formula  case  method  remark  result
the reaction AlH(Cp)* → AlH* + (Cp)* on Al-terminated γ-TiAl(110)  -  RPBE//rev-vdW-DF2  this method puts whole depositions too far uphill  Δ$_{r}$E for separately adsorbed species 0.27 eV
amorphous HfO$_{2}$ surface with an OH density of 6.7 nm⁻²  reaction [C6H13S]* + HfCp(NMe2)3 → NMe2* + [C6H13S]Hf(C5H5)(NMe2)2 (HfCp(NMe2)3 = (cyclopentadienyl)tris(dimethylamido)hafnium) at a full inhibitor layer of hexanethiol (bound by HexSH + OH* → C6H13S* + H2O; 4.2 per nm²), in-plane cell area 1.19 nm²  r²SCAN+rVV10  not checked against measurements; one patch of a glass that a learned potential made; other bonds change too; the separated products may be too high  overall energy change of reaction from isolated reactants to isolated products 1.00 eV
Hf(NH$_{3}$)Cl$_{4}$*-to-Hf(HCl)(NH$_{2}$)Cl$_{3}$* step over the Hf/N-terminated HfN(100) facet  -  RPBE//rev-vdW-DF2  this method puts whole depositions too far uphill; the program warned about an electronic state  Δ$_{r}$E for separately adsorbed species 1.54 eV
amorphous SiO_x (x = 1.75) in a supercell of composition Si$_{40}$O$_{70}$  reaction Si-O + NH3 → Si-NH2 + H-O of one molecule with one Si-O bond, breaking one 1.63 Å bond, chosen for its low saddle-point energy, between an attacked Si with 4 O ligands and a leaving O linking 2 Si at an angle of 137°  rev-vdW-DF2 on r²SCAN+rVV10 geometries  the same calculation in r2SCAN+rVV10 missed its lab check on reaction energies; the glass is a bond-switching model  E(product) − E(empty glass) − E(free molecule) 0.06 eV
uncovered Nb(110) surface  reaction SiMe3(NMe2) → SiMe3* + NMe2* (dissociative adsorption), in-plane supercell area 1.23 nm²  rev-vdW-DF2//r²SCAN+rVV10  not checked against measurements  ΔE$_{rxn}$ from the separated reactants to the product -1.76 eV
the reaction RuH(PF2)(PF3)2* → RuH(PF2)(PF3)* + PF3* on Ru(0001)  -  RPBE//rev-vdW-DF2  this method puts whole depositions too far uphill  Δ$_{r}$E for separately adsorbed species -0.01 eV
amorphous Si3N4 with 4.3 NH2 and 4.3 NH per nm², carrying the product of N-H* + MoCl5 → N-MoCl4* + HCl  reaction MoCl4* + H2 → MoHCl3* + HCl, 1.16 nm² cell  HSE06-D3(BJ)//r²SCAN+rVV10  not checked against measurements; its edge-sharing tetrahedra may be unusually reactive; one patch of a glass that a learned potential made; the adsorbed by-product has given its proton to another atom; the precursor's own reaction is doubtful; the slab has a lower form  ΔE, separated reactants → adsorbed products 0.38 eV; by-product desorption energy 0.42 eV
reaction MoOCl$_{4}$* + B* → MoOCl$_{3}$* + BCl* on Mo(110) precovered with 23.2 B per nm²  slab cell with a surface area of 1.12 nm²  optB88-vdW//rev-vdW-DF2  this method puts whole depositions too far uphill; an adsorbed state may be short-lived  Δ$_{r}$E for separately adsorbed species -1.47 eV
clean Si(001)-2×1  reaction PH3(g) → PH2* + H* (dissociative adsorption; PH2 goes to the Si atom and H to the As atom) at the two atoms of one dimer (bare Si and bare As), 2.36 nm² cell  RPBE//r²SCAN+rVV10  not checked against measurements  ΔE$_{rxn}$ from the separated reactants to the product -0.60 eV
elementary step CHCCCH$_{2}$CHCO* + * → CHCH$_{2}$CCCH* + CO* on Rh(211)  -  rev-vdW-DF2  not checked against measurements  Δ$_{r}$E for separately adsorbed species -0.61 eV
elementary step Al(CH$_{3}$)$_{2}$BrCl* + * → Al(CH$_{3}$)$_{2}$Br* + Cl* on Al$_{3}$Ta(110) with Al termination  -  rev-vdW-DF2  this method puts whole depositions too far uphill  Δ$_{r}$E for separately adsorbed species -0.22 eV
elementary step CCN* + * → C2* + N* on CoSi$_{2}$(111) with Si termination  -  rev-vdW-DF2  not checked against measurements; the surface itself rearranges  Δ$_{r}$E for separately adsorbed species 0.78 eV
dissociation of adsorbed SiHF$_{3}$ into adsorbed SiF$_{3}$ and an adsorbed H atom on Si-terminated IrSi(011) (axes b < a < c)  -  rev-vdW-DF2  not checked against measurements  Δ$_{r}$E for separately adsorbed species -1.28 eV
reaction Ir(C2H4)(Cp)* → Ir(Cp)* + C2H4* on Ir(111)  -  rev-vdW-DF2  this method puts whole depositions too far uphill  Δ$_{r}$E for separately adsorbed species -0.29 eV
reaction Ru(acac)2* → Ru(CH3C(O)CC(CH3)O)(acac)* + H* on Al-terminated RuAl(100)  acac: acetylacetonate  optB88-vdW//rev-vdW-DF2  this method puts whole depositions too far uphill  Δ$_{r}$E for separately adsorbed species -0.09 eV
fragmentation of adsorbed SiI$_{3}$N(CH$_{3}$)$_{2}$ into N(CH$_{3}$)$_{2}$ and SiI$_{3}$ adspecies on Si-terminated t-WSi$_{2}$(112)  -  r²SCAN+rVV10//rev-vdW-DF2  not checked against measurements  Δ$_{r}$E for separately adsorbed species -1.27 eV
low-density SiO$_{2}$ glass  reaction Si-O + H2O → Si-OH + H-O of one molecule with one Si-O bond, site-averaged over 3 representative bonds  r²SCAN+rVV10  this method missed its lab check on reaction energies; the glass is a bond-switching model  E(product) − E(empty glass) − E(free molecule) 0.34 eV
reaction MoCp2* → Mo(cyclo[CCHCHCHCH])(Cp)* + H* on Si-terminated Mo3Si(110)  -  rev-vdW-DF2  this method puts whole depositions too far uphill  Δ$_{r}$E for separately adsorbed species -0.83 eV
surface reaction NH$_{3}$* + I* → NH$_{2}$* + HI* on the Si-terminated NiSi$_{2}$(111) surface  -  RPBE//rev-vdW-DF2  not checked against measurements  Δ$_{r}$E for separately adsorbed species 1.05 eV
the reaction SiBr3CH3* → SiBr3* + CH3* on W(110)  -  r²SCAN+rVV10//rev-vdW-DF2  not checked against measurements  Δ$_{r}$E for separately adsorbed species -1.89 eV
reaction Ta(HN(CH3)2)N* → TaN* + HN(CH3)2* on N-terminated ε-TaN(10-11)  -  RPBE//rev-vdW-DF2  this method puts whole depositions too far uphill  Δ$_{r}$E for separately adsorbed species -0.11 eV
As$_{2}$Se$_{3}$ (amorphous)  reaction As-Se + H2O → As-OH + H-Se of one molecule with one As-Se bond, single typical site: bond length 2.5 Å, As under attack with 3 Se neighbors, departing Se with 2 As neighbors and a bond angle of 88°  r²SCAN+rVV10  this method missed its lab check on reaction energies; a learned potential made the glass; the attacked bond doesn't fully break  E(product) − E(empty glass) − E(free molecule) 0.77 eV
hydrogen-passivated (2×1) reconstruction of the silicon (001) surface, outside the reaction site  reaction I* + H* → HI(g) (recombinative desorption) at the two atoms of one dimer (Ge-I and Ge-H), in-plane supercell area 2.36 nm²  HSE06-D3(BJ)//r²SCAN+rVV10 with a CCSD(T) cluster correction  not checked against measurements  reaction energy to the separated products 2.56 eV
reaction HBr* + O* → OH* + Br* on Si-terminated hexagonal MoSi2(10-11)  -  optB88-vdW//rev-vdW-DF2  not checked against measurements; the surface itself rearranges  Δ$_{r}$E for separately adsorbed species -1.28 eV
SiFI2* → SiI2* + F* on the Si-terminated C54-TiSi2(111) surface  -  RPBE//rev-vdW-DF2  not checked against measurements  Δ$_{r}$E for separately adsorbed species 0.14 eV
amorphous TiO$_{2}$ surface with an OH density of 4.1 nm⁻²  reaction O-H* + Hf(MeCp)2Me2 → O-Hf(MeCp)2Me* + CH4 (Hf(MeCp)2Me2 = dimethylbis(methylcyclopentadienyl)hafnium), in-plane cell area 1.46 nm²  ωB97M-V//r²SCAN+rVV10  not checked against measurements; one patch of a glass that a learned potential made  ΔE, separated reactants → adsorbed products -3.24 eV; overall energy change of reaction from isolated reactants to isolated products -2.93 eV; by-product desorption energy 0.31 eV
Al$_{3}$O$_{3}$N (amorphous)  reaction Al-N + H2O → Al-OH + H-N of one molecule with one Al-N bond, at a representative 1.78 Å Al–N bond, with the attacked Al coordinated by 2 O and 2 N, and the leaving N by 4 Al at 94°, 110° and 116° to that bond  rev-vdW-DF2 on r²SCAN+rVV10 geometries  the same calculation in r2SCAN+rVV10 missed its lab check on reaction energies; a learned potential made the glass; other bonds change too; the search is unsure in glasses with a metal; the attacked bond doesn't fully break  E(product) − E(empty glass) − E(free molecule) 0.92 eV
*CH$_{3}$NHCCH → *CH$_{3}$NCCH + *H on the Al/Co-terminated CoAl(110) facet  -  r²SCAN+rVV10//rev-vdW-DF2  not checked against measurements; the slab's lower magnetic state isn't used  Δ$_{r}$E for separately adsorbed species -0.13 eV
hydrogen-terminated 4H-SiC(0001) surface with one H bonded to each topmost Si  reaction Si-H* + HfCl4 → Si-Cl* + HfHCl3, in-plane cell area 0.98 nm²  r²SCAN+rVV10  not checked against measurements; on the hexagonally stacked one of this polytype's two terraces; other bonds change too  ΔE, separated reactants → adsorbed products 0.82 eV; overall energy change of reaction from isolated reactants to isolated products 1.05 eV; by-product desorption energy 0.23 eV
the reaction AlH(N(CH3)2)2* → AlH(N(CH3)2)* + N(CH3)2* on Al/Rh-terminated RhAl(110)  -  optB88-vdW//rev-vdW-DF2  this method puts whole depositions too far uphill  Δ$_{r}$E for separately adsorbed species 0.70 eV
bare Cu(111) slab  reaction Ru(EtCp)2 → C14H17Ru* + H* (by C-H scission; Ru(EtCp)2 = bis(ethylcyclopentadienyl)ruthenium) at a full inhibitor layer of diethyl sulfide (bound by Et2S → C4H9S* + ½ H2; 2.7 per nm²), in-plane cell area 1.48 nm²  optB88-vdW//r²SCAN+rVV10  not checked against measurements; the inhibitors move aside, over an unknown barrier  ΔE, separated reactants → adsorbed products 0.61 eV
elementary step SiH$_{2}$OC(CH$_{3}$)(CHC(CH$_{3}$)(O))(ads) → acac(ads) + SiH$_{2}$(ads) on the Co(0001) surface  acac: acetylacetonate  rev-vdW-DF2  not checked against measurements  Δ$_{r}$E for separately adsorbed species 0.24 eV